LuGaAl2Se6 (space group R3m) was studied in GGA-PBEsol, where its lowest optical phonon at the zone centre (negative if imaginary) equals 15.49 cm⁻¹.
epsilon-FeSi-type nickel monosilicide (-2% biaxial strain in the (001) plane) was studied in HSE, where its lowest optical phonon at the zone centre (negative if imaginary) equals 82.21 cm⁻¹.
Within HSE, TiRhPdAg (space group Pmmm) (on the lattice of ZrRhPdAg) is found to have a lowest optical phonon at the zone centre (negative if imaginary) of -105.8 cm⁻¹.
SrIrGe2 (space group R-3m) (+2.25% biaxial strain in the (0001) plane) was studied in GGA-PBEsol, where its lowest optical phonon at the zone centre (negative if imaginary) equals 77.69 cm⁻¹.
Within HSE, InAu2Sb (space group Pm) (+1.5% uniaxial strain along [010]) (remark: doubtful: it relaxed to a cell whose proportions differ from the given one's by over 8%) is found to have a lowest optical phonon at the zone centre (negative if imaginary) of 40.22 cm⁻¹.
Within B1WC, CsKPH (space group P3m1) is found to have a lowest optical phonon at the zone centre (negative if imaginary) of 65.25 cm⁻¹.
Within r²SCAN, HgGa2S2Se2 (space group C2) (+3% shear strain between [100] and [010]) is found to have a lowest optical phonon at the zone centre (negative if imaginary) of 47.22 cm⁻¹, a mean electronic relative permittivity of 6.790 and a long-wavelength refractive index (mean over directions) of 2.606.
Within r²SCAN, TlAlNP (space group Pmc21) is found to have a lowest optical phonon at the zone centre (negative if imaginary) of 49.24 cm⁻¹.
Ta2TiSi3C6 (space group P3m1) (+2.4% shear strain between [0001] and [11-20]) was studied in MACE-MPA-0 (machine-learned potential), where its lowest optical phonon at the zone centre (negative if imaginary) equals 47.68 cm⁻¹.
Within GGA-PBEsol, In3Ga3P4Sb2 (space group P3m1) is found to have a lowest optical phonon at the zone centre (negative if imaginary) of 25.54 cm⁻¹.
Within r²SCAN, Rb6OTe2 (space group Fm-3m) is found to have a lowest optical phonon at the zone centre (negative if imaginary) of 29.44 cm⁻¹, a mean electronic relative permittivity of 3.855, a long-wavelength refractive index (mean over directions) of 1.963 and a birefringence (extraordinary less ordinary index) of 0.000.
Within r2SCAN+rVV10, HfTi4S10 (space group C2/m) is found to have a lowest optical phonon at the zone centre (negative if imaginary) of 14.31 cm⁻¹.